Calculated properties

[GGA-PBEsol] TiTaSi2 (P-6m2), +2.4% axial strain in the [001] direction (remark: without LO-TO splitting): top zone-centre optical mode = 417 cm-1
[GGA-PBEsol] HfTiSn2O8 (I-42m): volume = 11 Å3/atom
[MACE-MPA-0 (machine-learned potential)] In4PAsSb2 (Cm), (001) in-plane biaxial strain of +1%: volume = 32 Å3/atom
[GGA-PBEsol] Cd2BeS2Se (P3m1): electron effective mass m* = 0.14 mₑ